At the VASP (PBE) level, antimony in silver at −1.5 GPa and 410 °C (remark: positive pressure is hydrostatic tension) shows an exchange barrier of 0.476 eV, a solute's relaxation volume of 7.69 Å³, an activation energy of the solute's diffusion of 1.37 eV and a log10 of the solute's D in cm²/s of -12.05. According to VASP (PBE), antimony in copper at −0.5 GPa and 400 °C (remark: positive pressure is hydrostatic tension) has an exchange barrier of 0.444 eV, a solute's relaxation volume of 12.3 Å³, an attempt frequency of 3.14 THz and a log10 of the solute's D in cm²/s of -12.71.